a-InGaZnO (In:Ga:Zn = 2:3:1), O atom (neighbours Ga at 1.86 Å (which has 3 O), Ga at 1.90 Å (4 O), In at 2.48 Å (5 O); 3.23 Å from the defect) at an O vacancy holding one H (charge 0; as H on metal; the missing O was bonded to 1 In, 2 Ga and 1 Zn; nearest metals Ga at 1.9 Å, Zn at 2.1 Å, Ga at 2.5 Å, In at 2.7 Å and Ga at 3.3 Å)
functional: LAK on r²SCAN geometries
remark: not checked against measurements; a learned potential made the glass; it may ionize in a larger cell; this form is never the stable one in HSE06
¹⁷O a_iso: -105 MHz
¹⁷O hyperfine tensor eigenvalue closest to zero: -92.0 MHz
principal ¹⁷O hyperfine coupling constant of intermediate magnitude: -93.0 MHz
oxygen-17 principal hyperfine parameter A of largest magnitude: -131 MHz

the reaction Al(CH3)2Cl* → Al(CH3)2* + Cl* on Al/Ni-terminated NiAl(110) precovered with 1.2 iPr-dad per nm², 1.64 nm² cell, iPr-dad: 1,4-diisopropyl-1,4-diazabutadiene
functional: RPBE//rev-vdW-DF2
remark: the saddle has no imaginary mode on a rigid slab; the reactant is unbound in this method, so this means little
activation energy from the adsorbed reactant: 0.19 eV

HfF₄(100), ligand transfer F* + SiBr4 → Br* + SiFBr3, which hands Br to a top Hf atom (originally bonded to 6 F), A = 1.52 nm² per surface cell
functional: HSE06-D3(BJ)//r²SCAN+rVV10
remark: not checked against measurements
E(most strongly bound state found) − E(separated reactants): -0.86 eV

InGaZnO4 (P2/m), Sn on Ga's site next to W on In's site, with its cations ordered, on the In site with 6 O neighbours at a mean 2.19 Å, net spin 1 μB at charge +3 and 2 μB at charge +2
functional: DD-r²SCAN
remark: the same atoms are lower as another defect; the pair isn't bound at some charges; such barriers missed their lab check, and real ones can be far lower
Marcus-theory energy barrier to electron capture, initial charge +3: 0.02 eV
hole capture barrier Eb (classical, CCD, initial charge state q = +2): 0.98 eV
non-radiative hole-capture barrier by Marcus theory, starting from charge state +2: 0.70 eV

shorted FeCAP made of (001)-oriented Pca21 Hf₀.₅Zr₀.₅O₂ and Hf(0001) electrodes, 8 cation planes thick, ordered alloy, hcp Hf strained to fit the film, abrupt single-domain model, polarization counted from cubic fluorite, polarized from bottom to top, with one O moved from the film's outermost layer into the electrode at the bottom interface, one per 79 Å², neutral cell
functional: PBEsol with a finer k-mesh on r²SCAN+rVV10 geometries
remark: the same calculation in r2SCAN+rVV10 missed its lab check; the electrode is strained by up to 5.1%
energy to transfer that O atom into the electrode: 0.05 eV

outward diffusion of P at the Si-terminated PtSi(011) surface, axes b < a < c, 1.3 P atoms/nm², from its most stable site up to 2.37 Å deep to that on the surface
functional: BEEF-vdW on rescaled rev-vdW-DF2 geometries
remark: not checked against measurements; metastable, as a structure with a displaced host atom lies over 1 eV lower; the saddle leads to a state with a displaced host atom
overall electronic energy barrier (w/o ZPVE): 0.22 eV

single Zr_ad on clean W₂N(001) (β-Mo₂N type, tetragonal)
functional: r²SCAN+rVV10
remark: this method missed its lab check on barriers; the slab's magnetism may be an artefact; the surface is metastable, as it has a lower form
Ed (hopping, easiest direction): 1.087 eV

Ga-Zn-O in the amorphous phase (Ga:Zn at. ratio 1:1), O atom (bonded to 1 Ga and 2 Zn; 2.79 Å from the defect) at an O vacancy holding one H (charge -1; as H on metal; the missing O was bonded to 2 Ga and 2 Zn; nearest metals Ga at 1.7 Å, Zn at 2.1 Å, Ga at 2.3 Å, Zn at 2.4 Å and Zn at 2.8 Å)
functional: DFT-r2SCAN
remark: not checked against measurements; a learned potential made the glass; it may ionize in a larger cell; metals trap two of the electrons; without the cell's charged background, about 0.2 eV higher per unit of positive charge; with the core hole its sign may differ
initial-state O 1s core-level binding energy shift relative to the O average in the defect-free film: -0.37 eV
change in the atom's initial-state O 1s binding energy on introducing the defect: 0.11 eV

a-In₂O₃, O atom (of a hydroxyl; neighbours In at 2.15 Å (which has 5 O), In at 2.17 Å (5 O); H at 0.974 Å; 0.97 Å from the defect) at interstitial H (charge -1; as a hydroxyl; nearest metals In at 2.6 Å, In at 2.7 Å, In at 2.9 Å, In at 3.2 Å and In at 3.2 Å)
functional: DFT-r2SCAN
remark: such values missed their lab check; a learned potential made the glass; metals trap two of the electrons, and in HSE06 such forms are almost never as stable as charge +1; includes a lasting rearrangement of the glass; the sign means little, as η is near 1
nuclear quadrupole coupling constant C_Q of ¹⁷O: 6.32 MHz
EFG tensor asymmetry: 0.81

clean rutile TiO₂(110), ordered monolayer of the thiol C11H22S (R-SH → RS* + H*, R = undec-10-enyl, H* on a surface anion), 3.49 molecules/nm², 2 per cell
functional: r²SCAN+rVV10 on rev-vdW-DF2 geometries
remark: this kind of calculation missed its lab check; sensitive to the slab's thickness; such changes were mostly too negative; protons moved, so the layer isn't quite the equation's product
work function shift ΔΦ on coating (vacuum-level step, excluding band bending): -1.00 eV

a-InGaZnO (In:Ga:Zn = 2:1:3), O atom (bonded to 2 In and 2 Zn at 1.95 to 2.24 Å), defect-free, melt-quenched sample 3
functional: LAK on r²SCAN geometries
remark: such values missed their lab check; a learned potential made the glass
nuclear quadrupole coupling constant C_Q of ¹⁷O: 2.06 MHz

a-InGaZnO (In:Ga:Zn = 1:4:1), O atom (bonded to 2 Ga and 1 Zn; 3.23 Å from the defect) at an O vacancy holding two H (charge +2; as one H on metal and a hydroxyl; the missing O was bonded to 3 Ga and 1 Zn; nearest metals Ga at 1.8 Å, Ga at 2.0 Å, Ga at 2.4 Å, Zn at 2.7 Å and Ga at 3.5 Å)
functional: DFT-r2SCAN
remark: such values missed their lab check; a learned potential made the glass; the sign means little, as η is near 1
nuclear quadrupole coupling constant C_Q of ¹⁷O: 3.79 MHz
EFG tensor asymmetry: 0.93

polar orthorhombic (space group No. 29) Hf₀.₅Zr₀.₅O₂ co-substituted with La (3.12% of cation sites) and Gd (3.12% of cation sites) plus compensating O-site vacancies (1.56% of O sites), no applied stress, Hf₁₅Zr₁₅LaGdO₆₃ quasirandom supercell (one configuration), homogeneous reversal via polar-spacer layer interchange
functional: HSE06 on r²SCAN+rVV10 geometries
remark: not checked against measurements
polarization switching barrier: 48.2 meV per formula unit

In-Zn-O in the amorphous phase (In:Zn at. ratio 5:1), In atom (bonded to 6 O; 3.64 Å from the defect) at two interstitial H from a split H2 (charge 0; as one H on metal and a hydroxyl; the metals nearest to either H are In at 1.8 Å, Zn at 2.3 Å, Zn at 2.4 Å, In at 2.8 Å and In at 2.8 Å)
functional: HSE06 on r²SCAN geometries
remark: such values missed their lab check, which had only other elements; a learned potential made the glass
¹¹⁵In C_Q: 122 MHz

HCl-modified H-Si(110) (originally one H on each top Si, 4.8 HCl/nm² added), recoil ejection of SiHCl2 from the surface, center-of-mass impulse on SiHCl₂ along the outward normal, with its Si atom 1.91 Å below the highest atom and 1 Si-Si bond to the substrate, cell area 1.25 nm², T = 0 K
functional: RPBE on r²SCAN geometries
remark: the same calculation in r2SCAN missed its lab check on differences between elements' cohesive energies
frozen-fragment dissociation energy for loss of neutral SiHCl₂: 2.13 eV

TaN (P6̄m2), free-standing (0001) slab, 0.72 nm thick,, 5 atomic planes, Ta termination on each side, ordered H adsorption on the top surface at 6.7 atoms nm⁻², [112̄0] transport at 300 K
functional: PBEsol + non-self-consistent spin-orbit coupling on rescaled r²SCAN geometries
remark: not checked against measurements; functionals differ widely on its moments
ballistic conductance per unit width at E − EF = -0.2 eV: 5.70 G₀/nm
ballistic conductance per unit width at E − EF = -0.1 eV: 4.99 G₀/nm
ballistic conductance per unit width at E − EF = +0.1 eV: 3.98 G₀/nm
ballistic conductance per unit width at E − EF = +0.2 eV: 3.50 G₀/nm

In in place of Al at the Σ = 5 (310) symmetric tilt grain boundary (tilt axis [001]) in θ-CuAl₂, solute concentration at the boundary of 1 atom/0.91 nm²
functional: RPBE
remark: not checked against measurements
Rice-Wang change in work of separation per solute atom, solute left in its as-cleaved position (negative if embrittling): -0.39 eV

cleavage of the Si–As bond between SiF₃ and AsH₂ by OH⁻ (aq), cluster model of arsenic-doped Si, with 3 extra explicit water molecules and 1 M etchant, via an associative route
functional: DLPNO-CCSD(T)/CBS//B3LYP-D4 plus ωB97M-V/SMD solvation
remark: this method missed its lab check
effective activation Gibbs energy at 25 °C (maximum rise above the lowest preceding minimum, reactants included): 42.1 kJ mol⁻¹
log10 of the Eyring rate constant per bond (s⁻¹) at 25 °C and 1 M etchant: 5.4

monoclinic ZrO₂ (P2₁/c), Nᵢ, spin magnetic moments of 0 and 1 μB in charge states +3 and +2, respectively
functional: DD-r²SCAN
(3+/2+) defect level above the top of the valence band: 1.38 eV
(3+/2+) defect level below the bottom of the conduction band: 4.63 eV

NiSi₂ (Fm3̄m), diffusion of interstitial Mo
functional: PBEsol on r²SCAN geometries
remark: not checked against measurements; a lower path may be missing
migration barrier in all three dimensions: 5.45 eV
highest saddle-point energy along the Mo diffusion path relative to bulk Mo: 5.42 eV

SiOC(CH3)(CHC(CH3)(O)) adsorbed on Co/Si-terminated CoSi2(110)
functional: rev-vdW-DF2
remark: this method missed its lab check
formation energy w.r.t. CH₄(g) + H₂O(g) + SiH₄(g) + H₂(g): 3.58 eV

reaction Rh(hfac)(CO)2* → Rh(CO)2* + hfac* on Rh(111) precovered with 0.6 hfac per nm², 1.57 nm² cell, hfac: hexafluoroacetylacetonate
functional: harmonic transition-state theory on optB88-vdW//rev-vdW-DF2
remark: the same calculation in rev-vdW-DF2 missed its lab check on clean surfaces' barriers; the saddle is mainly another motion than the bond's breaking; may be too fast, as any rise to the separated fragments isn't counted
200 °C forward rate constant, log10(k/s⁻¹): 4.1
300 °C forward rate constant, log10(k/s⁻¹): 5.7
400 °C forward rate constant, log10(k/s⁻¹): 6.8
log10 of the reactive sticking coefficient at 300 °C, neglecting site blocking by the layer: 0.0

MeOH adsorbed on fluorinated MgO(111), with 13.1 bridging F per nm², intact molecule, surface coverage 1.09 nm^-2
functional: ωB97M-V//r²SCAN+rVV10
remark: not checked against measurements
adsorption energy E_ads (negative = exothermic): -0.21 eV

alpha-quartz SiO2 (P3221), vacancy of O next to interstitial H, net spin 0 μB at charge +1 and 1 μB at charge 0
functional: HISS
remark: one charge is never the lowest (negative U); one vibration describes it poorly; from an extrapolated curve; such values missed their lab check
mean number of phonons emitted (Huang–Rhys factor) on relaxing in charge state 0 from the charge +1 geometry: 220

HfZrO₄ (Pc), (F_O–Hᵢ) defect complex, O position, neighbour shell 1 Hf + 2 Zr averaging 2.11 Å, spin moment 1 μB at q = -1, 0 μB at q = -2
functional: DD-r²SCAN
remark: one charge is never the lowest (negative U); one vibration describes it poorly; such values missed their lab check
mean number of phonons emitted (Huang–Rhys factor) on relaxing in charge state -1 from the charge -2 geometry: 40
energy of the effective phonon mode at charge -1, 1D configuration coordinate for the -1/-2 transition: 29 meV
energy of the effective phonon mode at charge -2, 1D configuration coordinate for the -1/-2 transition: 28 meV

amorphous Si3N4 with 4.3 NH2 and 4.3 NH per nm², etch step (*N)2(*NH)Si(OH) + H2O(g) → (*N)(*NH)Si(OH)2 + *NH (H2O breaking the Si-N back bond (to *N)), at the Si that starts bonded to O at 1.64, N at 1.71, N at 1.79 and N at 1.86 Å, whose 1.86 Å bond breaks, 1.16 nm² cell
functional: HSE06-D3(BJ)//r²SCAN+rVV10
remark: not checked against measurements; one patch of a glass that a learned potential made; one site of one small amorphous model; the surface is metastable, as it has a lower form
ΔE_ads prior to reaction (< 0 when bound): -0.74 eV

hexagonal La₂O₃(0001) surface, bare, etch step *La + *OH + HBr(g) → *La-Br + H2O(g) (HBr turning OH into H2O; once the site has reacted with 1 HBr), 1.20 nm² slab model
functional: r²SCAN+rVV10
pre-reaction highest occupied energy level of the slab with respect to vacuum: -6.19 eV
E_LUMO (slab, before reaction, vs. vacuum): -1.93 eV
highest occupied orbital energy ε_HOMO of the slab relative to E_vac (post-step, any volatile product removed): -6.49 eV
slab LUMO energy vs. vacuum after reaction, with any gas-phase product removed: -2.42 eV

ZnO, Cr_Zn, charge state +2, 2 unpaired electrons, free-carrier scattering neglected, defect concentration 1 × 10²⁰ cm⁻³, directionally averaged
functional: HSE06 (partly with r²SCAN force constants) + T-matrix and Boltzmann transport
remark: the same calculation in r2SCAN missed its lab check on dopants that give free carriers; leaves out scattering by the defect's spin or reorientation
phonon thermal conductivity at room temperature with the defect's mass mismatch but unchanged force constants: 53.4 W/m·K

uncharged 180° domain wall in an SnS-type monolayer of PbGeSe₂ (Ge and Se above, Pb and Se below), wall initially placed between two atomic rows, two walls per 10-cell supercell
functional: DFT (LDA)
remark: not checked against measurements; the wall may be at a saddle, and functionals differ widely
domain wall energy (negative if stripe domains are favored): 34.75 meV/Å
wDW from the steepest inter-row gradient: 4.3 Å
maximum polar displacement between domain walls normalized to the single-domain value: 1.02

H₂* on Si-terminated IrSi(011) (b < a < c) at a preadsorbed Cl coverage of 8.9 nm⁻², lateral cell area: 1.57 nm²
functional: r²SCAN+rVV10//rev-vdW-DF2
remark: the same calculation in rev-vdW-DF2 missed its lab check on clean surfaces; it binds differently on the clean surface
E_ads − E_ads(clean surface), positive if weaker: -0.19 eV

bulk LaF3 (P-3c1), etch reaction LaF3(s) + 2 H2O(g) → LaF(OH)2(g) + 2 HF(g)
functional: HSE06-D3(BJ)//r²SCAN+rVV10
remark: only r2SCAN+rVV10 has a lab check's verdict
overall reaction energy, normalised to the number of atoms removed: 5.78 eV

a-Al₂O₃ on a-InGaZnO₄, O atom (bonded to 1 H at 0.96 Å, 1 Ga at 2.07 Å, 1 In at 2.21 Å and 1 Zn at 2.29 Å; bonded to the added H; 0.9 Å into the amorphous InGaZnO4 from the interface) at an O vacancy with added H (charge +3; 0.4 Å into the amorphous InGaZnO4 from the interface) in a stack
functional: PBEsol ΔSCF on HSE06 geometries
remark: atoms' shifts narrowly missed their lab check; one small model of the interface; includes a wider rearrangement of the stack; an unsure alignment; atoms move off their sites; the passivant doesn't stay bonded at the defect
O 1s BE shift (reference: mean peak position inside the amorphous InGaZnO₄, defect absent): 2.01 eV
initial-state term of the O 1s XPS chemical shift, measured from the mean peak position within the amorphous InGaZnO₄ layer of the model without the defect: 1.23 eV
O 1s binding energy shift arising from final-state effects, relative to the average line inside the amorphous InGaZnO₄ in the absence of the defect: 0.78 eV